formula, case, theory, remark, d_min(N_ads-Si_surf) [Å], largest change in Si–N bond distance upon adsorption [Å], largest change in C–N bond distance upon adsorption [Å], largest change in Si–H bond distance upon adsorption [Å]
"SiH3(NEt2) adsorbed on bare CoSi2(111), ending in a Si-Co-Si trilayer", molecularly adsorbed at 0.91 per nm², r2SCAN+rVV10, "at best metastable, as a reacted form is lower in r2SCAN+rVV10", 2.06, 0.103, 0.058, -0.012